First-principles data

compound  symmetry  case  method  remark  result
amorphous oxide with a metal composition of In:Ga:Zn = 3:2:1  -  O atom (of those within 4 Å) whose 1s level changes most at an O vacancy (charge 0)  r²SCAN with a full core hole  such values missed their lab check; a learned potential made the glass; some sites may ionize in a larger cell; some sites aren't minima in HSE06; some sites include a lasting rearrangement of the glass  onset of the O K-edge absorption (where the cross-section reaches 0.25 Mb, with 1 eV broadening, calibrated to ZnO's measured peak, mean over the 7 sites where it's bonded to 1 In, 1 Ga and 1 Zn) 531.69 eV; centroid of the O K-edge absorption (over 528 to 548 eV, with 1 eV broadening, calibrated to ZnO's measured peak, mean over 32 sites) 538.48 eV; centroid of the O K-edge absorption (over 528 to 548 eV, with 1 eV broadening, calibrated to ZnO's measured peak, lowest of 32 sites) 537.82 eV; centroid of the O K-edge absorption (over 528 to 548 eV, with 1 eV broadening, calibrated to ZnO's measured peak, highest of 32 sites) 539.23 eV; scatter (1σ) of the centroid of the O K-edge absorption (over 32 sites) 0.34 eV; centroid of the O K-edge absorption (over 528 to 548 eV, with 1 eV broadening, calibrated to ZnO's measured peak, mean over the 7 sites where it's bonded to 2 In and 1 Ga) 538.40 eV
a free-standing (011) film of 8 cation layers cut from polar orthorhombic (Pca21) Hf0.5Zr0.5O2  -  polar axis c, Hf and Zr in alternate planes, with 3 × (O replaced by NH) on each face per 37 Å² cell  HSE06 on r²SCAN+rVV10 geometries  not checked against measurements; the bare film is only metastable; it may have no barrier to the lower form; sensitive to the arrangement of H; only metastable  change in ionisation energy from the bare film (from the bulk band edge, mean of both faces) -0.99 eV
AlN (aluminum nitride)  -  S–vacancy defect pair (S_N–V_N), charge +1, spin 1/2, about C1 symmetry, nucleus: Al with 3 N at 1.87 to 1.91 Å, 3.11 Å from the atom with the most spin  r²SCAN on HSE06 geometries  -  quadrupole coupling eQVzz/h of ²⁷Al 7.73 MHz; net spin on the atom (in its Voronoi cell) 0.146 electrons
amorphous indium-zinc oxide (1:3 In:Zn)  -  In atom (bonded to 6 O and 1 H; to 6 O without the defect; 1.86 Å from the defect) at interstitial H (charge -1; as H on metal; nearest metals Zn at 1.7 Å, In at 1.9 Å, Zn at 2.2 Å, In at 2.5 Å and Zn at 2.9 Å)  r2SCAN  such values missed their lab check, which had only other elements; a learned potential made the glass; usually not the lowest form at this charge  quadrupole coupling C_Q of ¹¹⁵In 209 MHz; field-gradient asymmetry η 0.52
polar orthorhombic (Pca21) HfO2 with Be on 3.12% of the cation sites and compensating vacancies on 1.56% of the O sites  -  lattice-matched to the polar phase's (001) plane under -2% biaxial strain, own minimum-energy orientation, cation disorder from a single Hf31BeO63 SQS  LDA  not checked against measurements  shortest edge of the pseudocubic cell 4.892 Å; middle edge of the pseudocubic cell 5.078 Å; longest edge of the pseudocubic cell 5.195 Å
transition state of the gas-phase silylation Rh(acac)(cod) + SiHCl3 → Rh(SiCl3)(cod) + Hacac  -  singlet path, step 2 of 2; Hacac: acetylacetone (enol), acac: acetylacetonate, cod: 1,5-cyclooctadiene  ωB97X-D3(BJ)  -  magnitude of the imaginary frequency 153 cm-1; Rh-H distance (additional bond between the two reactants) 1.51 Å; Rh-H Mayer bond order (additional bond between the two reactants) 0.79; total Hirshfeld charge on the first reactant's atoms 0.16 e
theta-alumina  C2/m  Pd_i diffusion, path: the lowest for long-range travel along one line, charge +2  r2SCAN  a rival form or path lies close; not checked against measurements  lowest principal value of the saddle's elastic dipole less the ground state's orientation average (positive if it expands the crystal) -10.1 eV; middle principal value of the saddle's elastic dipole less the ground state's orientation average (positive if it expands the crystal) 8.0 eV; highest principal value of the saddle's elastic dipole less the ground state's orientation average (positive if it expands the crystal) 14.1 eV
amorphous oxide with a metal composition of In:Ga:Zn = 2:1:1  -  Zn atom (neighbours O at 1.98, 2.02, 2.06 and 2.19 Å; H at 1.85 Å; nearest metal Ga at 2.87 Å; 1.75 Å from the defect) at an O vacancy holding two H (charge 0; as two H on metals; the missing O was bonded to 1 In, 2 Ga and 1 Zn; nearest metals Ga at 1.7 Å, Zn at 1.8 Å, In at 2.2 Å, Ga at 3.1 Å and In at 3.7 Å)  HSE06 on r²SCAN geometries  such values missed their lab check; a learned potential made the glass  quadrupole coupling C_Q of ⁶⁷Zn 20.3 MHz; field-gradient asymmetry η 0.70
(In, Sb) co-doped rutile TiO2 with 1 In and 1 Sb on Ti sites in 16 formula units  -  most stable of the configurations tested, unstressed P1 structure, axes as in ideal rutile with a ≤ b  r²SCAN+rVV10  this method missed its lab check; the rutile cell can't hold a distortion that may lower it; functionals disagree on whether it's polar; the cell is polar, so this may be a frozen ferroelectric's response; undoped rutile TiO2 comes out much too soft  soft-mode frequency along a 46 cm-1; soft-mode frequency along b 46 cm-1; soft-mode frequency along c 46 cm-1; soft-mode share of the ionic permittivity along a 0.11; soft-mode share of the ionic permittivity along b 0.39; soft-mode share of the ionic permittivity along c 0.56
gaseous BCl(NMe2)  -  name: chloro(dimethylamido)boron  G0W0@ωB97X-D3(BJ)//ωB97X-D3(BJ)  not checked against measurements  binding energy of occupied level 7 (counted from the highest, with levels of like energy grouped) 14.6 eV; binding energy of occupied level 8 (counted from the highest, with levels of like energy grouped) 14.9 eV; binding energy of occupied level 9 (counted from the highest, with levels of like energy grouped) 15.3 eV; binding energy of occupied level 10 (counted from the highest, with levels of like energy grouped) 16.1 eV; binding energy of occupied level 11 (counted from the highest, with levels of like energy grouped) 16.3 eV; binding energy of occupied level 12 (counted from the highest, with levels of like energy grouped) 17.6 eV
rutile germanium dioxide  -  Hg atom occupying a Ge lattice site (Hg_Ge), charge -1, spin 1/2, about D2h symmetry  DD-PBE0 on HSE06 geometries  -  net spin on all the Ge atoms -0.01 electrons; net spin on all the Hg atoms 0.31 electrons; net spin on all the O atoms 0.69 electrons
m-zirconia  -  Ge–Ta defect pair (Ge_Zr–Ta_Zr), defect charge of -1  r2SCAN  -  Bader charge of O (one atom 3.3 Å from the defect's centre) -1.31 e; Bader charge of O (one atom 3.4 Å from the defect's centre) -1.31 e; Bader charge of O (one atom 3.6 Å from the defect's centre) -1.29 e; Bader charge of O (mean over 2 atoms 3.7 Å from the defect's centre) -1.29 e; Bader charge of Zr (one atom 4.1 Å from the defect's centre) 2.67 e; Bader charge of O (one atom 4.4 Å from the defect's centre) -1.30 e
reaction HfCp(NH)Cl3* → Hf(HCl)CpNCl2* on Hf/N-terminated HfN(100)  -  -  RPBE//rev-vdW-DF2  this method puts whole depositions too far uphill; an adsorbate's ring lies on the surface, and has nearly left its metal  reaction energy (each species adsorbed separately) 3.13 eV
monoclinic gallium oxide  -  C–vacancy defect pair (C_O–V_O), on O bonded to 3 Ga at 1.91 Å on average and O bonded to 4 Ga at 2.01 Å on average, magnetization 1 μB per cell at charge -1 and 0 μB per cell at charge -2, not the lowest-energy form at charge -2  r2SCAN  one charge is never the lowest (negative U); the host also self-traps holes; such barriers missed their lab check, and real ones can be far lower  Marcus capture barrier (hole capture at charge -2) 1.18 eV
Ge (germanium)  -  Hg on a lattice site (Hg_Ge), at the measured lattice, charge -1, spin 1/2, about Cs symmetry, nucleus: Ge with 4 Ge at 2.45 Å, 3.94 Å from the atom with the most spin, mean of 2 alike  HSE06  probably depends on the cell's size; sensitive to the k-mesh; the isotropic part lacks core polarization  isotropic ⁷³Ge hyperfine coupling a -5.54 MHz; axial ⁷³Ge hyperfine coupling b (A∥ = a + 2b) -2.20 MHz
[Ge(OH)6]²⁻(aq) + C2H5NO2(aq) ⇌ [Ge(C2H3NO2)(OH)4]²⁻(aq) + 2 H2O  -  ligand, in any protonation state: acetohydroxamate  LC-ωPBE-D3(BJ)/SMD//B3LYP-D4 with no outer waters  not checked against measurements, and ωB97M-V/SMD's mean absolute error on binding constants is 9.3 log units  log10 of the equilibrium constant at 25 °C 8.8
amorphous In-Ga-Zn oxide (In:Ga:Zn = 2:1:3)  -  O atom (of a hydroxyl; neighbours Zn at 2.10 Å (which has 4 O), In at 2.24 Å (6 O), In at 2.30 Å (6 O); H at 0.984 Å; 0.98 Å from the defect) at interstitial H (charge +1; as a hydroxyl; nearest metals Zn at 2.4 Å, Zn at 2.4 Å, In at 2.5 Å, In at 2.6 Å and In at 2.7 Å)  r2SCAN  not checked against measurements; a learned potential made the glass; without the cell's charged background, about 0.2 eV higher per unit of positive charge; with the core hole its sign may differ  initial-state O 1s binding-energy shift (relative to its element's mean in the defect-free film) 0.93 eV; initial-state O 1s binding-energy shift (relative to the same atom without the defect) 1.37 eV
amorphous In-Ga oxide (In:Ga = 1:5)  -  O atom (bonded to 3 Ga; 2.86 Å from the defect) at an O vacancy holding one H (charge +1; as H on metal; the missing O was bonded to 3 Ga; nearest metals Ga at 1.8 Å, Ga at 1.9 Å, Ga at 2.2 Å, Ga at 3.6 Å and Ga at 3.8 Å)  r2SCAN  not checked against measurements; a learned potential made the glass; without the cell's charged background, about 0.2 eV higher per unit of positive charge; with the core hole its sign may differ  initial-state O 1s binding-energy shift (relative to its element's mean in the defect-free film) 0.58 eV; initial-state O 1s binding-energy shift (relative to the same atom without the defect) -0.10 eV
bare Au(111) surface  -  ordered monolayer of the amine C10H6F17N (R-NH2 → RNH2*, R = 1H,1H,2H,2H-perfluorodecyl)  rev-vdW-DF2  not checked against measurements; without the herringbone reconstruction; a small difference, which magnifies errors  reaction energy per added molecule (on going from 2.29 to 2.75 per nm², negative if favourable) -1.0 eV; reaction energy per added molecule (on going from 2.75 to 3.43 per nm², negative if favourable) -1.1 eV
tetragonal strontium titanate  -  Os atom occupying a Ti lattice site (Os_Ti), total spin moment of 2 μB in the +2 charge state and 3 μB in the +1 charge state  HISS  depends on the cell's size; may include a distortion of the host itself; such barriers missed their lab check, and real ones can be far lower  classical capture barrier from the configuration-coordinate curves (electron capture at charge +2) 0.63 eV; Marcus capture barrier (electron capture at charge +2) 0.64 eV; Marcus capture barrier (hole capture at charge +1) 0.05 eV
bare bixbyite Y2O3(111)  -  reaction YCl3(NH3)* + NH3(g) → YCl3(NH3)2* at a top Y atom (originally bonded to 5 O), 1.94 nm² cell  HSE06-D3(BJ)//r²SCAN+rVV10  not checked against measurements; a state may be metastable  reaction energy of the ligand's uptake -0.41 eV
β-Si3N4(0001) with NH2 and NH coverages of 6.0 and 6.0 nm⁻²  -  band of the symmetric Si-N stretch of NH bonded to two Si (mixed with the rock of CH3 bonded to Si; symmetric Si-C stretch of CH3 bonded to Si; one mode per cell) at the reacting site after the step N-H* + SiMe3Cl → N-SiMe2Cl* + CH4, cell area 1.5 nm²  PBEsol  the product may have lower forms  mean length of the stretching bonds 1.722 Å
Ag at the Ir(111)/α-quartz SiO2(0001) coincidence interface with O-terminated SiO2  -  Γ = 1/0.83 atoms/nm², 13:4 interface supercell, twisted by 13.9°, SiO2 lattice strained -0.4% and -0.4%  RPBE  the same calculation in r2SCAN missed its lab check; an idealized interface, with no sites tried inside the SiO2; the partner has distorted; the fracture surfaces are metastable; the bare oxygen-rich face may have a lower form  Rice-Wang change in the work of separation per solute atom (negative if embrittling) (solute on the Ir fracture surface) -0.03 eV
amorphous indium-gallium oxide (3:1 In:Ga)  -  O atom (bonded to 3 In and 1 Ga; 2.84 Å from the defect) at an O vacancy (charge 0; the missing O was bonded to 3 In and 1 Ga; nearest metals In at 1.7 Å, In at 2.0 Å, Ga at 2.4 Å, In at 2.7 Å and In at 3.6 Å)  LAK on r²SCAN geometries  such values missed their lab check; a learned potential made the glass; the sign means little, as η is near 1  quadrupole coupling C_Q of ¹⁷O 2.23 MHz
Ge4Se3S  P-1  Sn atom occupying a Se lattice site (Sn_Se), ordered alloy, Wyckoff position 2i, coordinated by 3 Ge at an average distance of 2.57 Å  r²SCAN+rVV10 with HSE06 band edges  a charge may not be stable  transition level above valence band (+4/+2) 0.21 eV; transition level below conduction band (+4/+2) 1.24 eV; transition level above valence band (+2/0) 0.27 eV; transition level below conduction band (+2/0) 1.18 eV
GaAs (gallium arsenide)  -  As–B defect pair (As_Ga–B_Ga), charge 0, Cs symmetry, local vibrational mode: the highest of 3  r2SCAN  -  share of the mode's kinetic energy (on the defect's B) 0.93; share of the mode's kinetic energy (on an As 2.12 Å from the defect's B) 0.04; angle of the motion from a ⟨110⟩ direction (for the defect's B) 13 degrees
amorphous oxide with a metal composition of In:Ga:Zn = 5:1:6  -  O atom (bonded to 2 In and 1 Zn; to 3 In and 1 Zn without the defect; 2.80 Å from the defect) at an O vacancy with one H 2.4 Å away (charge -1; as H on metal; the missing O was bonded to 1 In and 2 Zn; the metals nearest to the vacant site are Zn at 1.5 Å, Zn at 1.6 Å, In at 2.4 Å, Zn at 2.8 Å and Zn at 2.9 Å)  HSE06 on r²SCAN geometries  such values missed their lab check; a learned potential made the glass; it may ionize in a larger cell; metals trap two of the electrons, and in HSE06 such forms are almost never as stable as charge +1; the sign means little, as η is near 1  quadrupole coupling C_Q of ¹⁷O 2.35 MHz
heavily Bi-doped GaN (P6₃mc) at a doping level of 6.1×10²⁰ cm⁻³ (1.39% of N replaced)  -  periodically doped with neutral impurities, r2SCAN cell parameters from before doping, excluding SOC  r2SCAN  not checked against measurements  shift of the valence band edge on doping (aligned at the host's cores) -0.095 eV; spectral weight kept by the valence band edge 86 %; share of the valence band edge on Bi 0.9 %; shift of the conduction band edge on doping (aligned at the host's cores) 0.012 eV; spectral weight kept by the conduction band edge 96 %; share of the conduction band edge on Bi 0.5 %
Ti5Si3  P63/mcm  dissolved Zr, rich limits set by the pure elements or spontaneous vacancies, ignoring other compounds  optB86b-vdW on r²SCAN geometries  the same calculation in r2SCAN missed its lab check; this route is in doubt  equilibrium activation energy of diffusion by Ti vacancies, from its most stable site (Ti-rich) 5.60 eV; equilibrium activation energy of diffusion by Ti vacancies, from its most stable site (Si-rich) 4.36 eV
zinc-blende AlP  F-43m  Nb on Al's site  DD-RSH-CAM  -  emission width at 300 K (electron capture at charge +1) 0.26 eV
SiO2 on Si(111)  -  Si dangling bond (backed by three Si, a centre of the Pb family) (charge 0; spin moment 1 μB; 1.1 Å into the Si from the interface; nearest its centre are Si at 0.0 Å, Si at 2.3 Å and Si at 2.3 Å) in a stack  PBEsol on HSE06 geometries  atoms' shifts narrowly missed their lab check; one small model of the interface  initial-state Si 2p binding-energy shift caused by the defect (one atom 0.0 Å from the defect's centre) 0.26 eV; initial-state Si 2p binding-energy shift caused by the defect (one atom 2.3 Å from the defect's centre, the lower in value of 2 sorts there) 0.01 eV; initial-state Si 2p binding-energy shift caused by the defect (mean over 2 atoms 2.3 Å from the defect's centre, the higher in value of 2 sorts there) 0.08 eV; initial-state O 1s binding-energy shift caused by the defect (one atom 3.5 Å from the defect's centre) 0.03 eV; initial-state O 1s binding-energy shift caused by the defect (one atom 3.6 Å from the defect's centre) -0.02 eV; initial-state Si 2p binding-energy shift caused by the defect (mean over 4 atoms 3.7 Å from the defect's centre) 0.01 eV
abstraction reaction Ni(dmap)2 + CH3 -> Ni(CH3N(CH2)CH2CH(CH3)O)(dmap) + CH4 (gas phase)  -  dmap: 1-dimethylamino-2-propoxide  ωB97X-D3(BJ)  spin-contaminated  activation entropy at 298 K and 1 bar (from separated reactants, doublet path) -131.1 J/(mol K); zero-point contribution to the activation enthalpy (from separated reactants, doublet path) -3.1 kJ/mol